Computed values

crystal & space group & system & functional & remark & result \\
\hline
Pt$_2$Al$_3$ & P-3m1 & r2SCAN-relaxed structure & LAK + Boltzmann transport with a constant mean free path & the same calculation in r2SCAN missed its lab check & ordinary Hall coefficient for B ∥ a and ω$_{cτ}$ ≪ 1 at 295 K (R$_H$ < 0 for electrons) 4.12 ×10⁻¹⁰ m³/C; initial slope dρ_H/dB of the ordinary Hall resistivity at 295 K for B ∥ c (negative if electron-like) 4.86 ×10⁻¹⁰ m³/C; orientation-averaged normal Hall coefficient at 295 K (low field, negative for n-type conduction) 4.37 ×10⁻¹⁰ m³/C \\
hydrogenated amorphous silicon-carbon alloy (a-SiC:H) with 42 at.% H (model composition Si$_{40}$C$_{44}$H$_{60}$) & - & one Kr atom, site of lowest insertion energy in one supercell, nearest atom of the unperturbed glass 2.23 Å from its center, tightest contact Kr–H 2.48 Å, thermal motion neglected & r2SCAN+rVV10 & the glass is a bond-switching model & Bader effective charge of krypton 0.00 e; maximum atomic displacement of the glass 0.25 angstrom; distortion energy of the glass matrix 0.11 eV \\
Y$_2$O$_3$ bulk & Ia-3 & etch reaction 1/2 Y2O3(s) + 3 HCOOH(g) → Y(HCOO)3(g) + 1.5 H2O(g) & ωB97M-V//r2SCAN+rVV10 & only r2SCAN+rVV10 has a lab check's verdict & overall reaction energy, normalized per atom removed 0.55 eV \\
Mn_Al at the 180° (10-10) domain wall in wurtzite AlN & - & IDB* zigzag inversion boundary, net charge -1 on the defect, defect density on the wall 1 per 93 Å², wall moving as a whole flat front & r2SCAN on r2SCAN+rVV10 geometries & not checked against measurements & ΔE‡ for motion of the undefected domain wall, same area of wall 3.110 eV \\